First-principles data

## Rb8I5Br3 (R-3m)
r2SCAN+rVV10 results
mean Bader charge (Rb): 0.83 e
mean Bader charge (I): -0.82 e
mean Bader charge (Br): -0.85 e

## La2MnGaO6 (P2_1/c, monoclinic)
r2SCAN+U results
mean Bader charge (La): 2.15 e
mean Bader charge (Mn): 1.81 e
mean Bader charge (Ga): 1.99 e
mean Bader charge (O): -1.35 e

## Sr3BiN (Pm-3m, cubic)
r2SCAN+rVV10 results
mean Bader charge (Sr): 1.36 e
mean Bader charge (Bi): -2.04 e
mean Bader charge (N): -2.04 e

## Rb2MgHf2Se6 (C2/m, monoclinic)
r2SCAN+rVV10 results
mean Bader charge (Rb): 0.81 e
mean Bader charge (Mg): 1.69 e
mean Bader charge (Hf): 2.14 e
mean Bader charge (Se): -1.26 e

## Pd5Ag (Cmmm, orthorhombic)
r2SCAN results
mean Bader charge (Pd): -0.03 e
mean Bader charge (Ag): 0.16 e

## Ga3AsTe3 (Pmn2_1, orthorhombic)
r2SCAN+rVV10 results
mean Bader charge (Ga): 0.70 e
mean Bader charge (As): -0.73 e
mean Bader charge (Te): -0.46 e

## ordered Ta1.5Nb1.5B2 (Amm2, orthorhombic)
r2SCAN results
mean Bader charge (Ta): 1.07 e
mean Bader charge (Nb): 0.73 e
mean Bader charge (B): -1.35 e

## Sc3P2Se (P-3m1, trigonal)
r2SCAN results
mean Bader charge (Sc): 1.69 e
mean Bader charge (P): -1.83 e
mean Bader charge (Se): -1.39 e